Compound	System	Method	Remark	Decimal logarithm of the uptake-rate ratio H:Si(110) to SiO<sub>2</sub> at 400 °C	Decimal logarithm of the uptake-rate ratio H:Si(110) to SiO<sub>2</sub> at 500 °C	Decimal logarithm of the uptake-rate ratio H:Si(110) to SiO<sub>2</sub> at 600 °C
Si(110), with one H on each top Si atom versus amorphous SiO2 with 4.1 OH per nm²	initial uptake of Si3H8 with no inhibitor, precursor at 10 Pa	transition-state theory on ωB97M-V//r²SCAN+rVV10 (no better than guessing on published processes)	r2SCAN+rVV10 missed its lab check on sticking probabilities; first steps on ideal surfaces, not a film's selectivity; one patch of a glass that a learned potential made; the slab has a lower form; this approach missed its lab check on selectivity	-8.6	-7.4	-6.5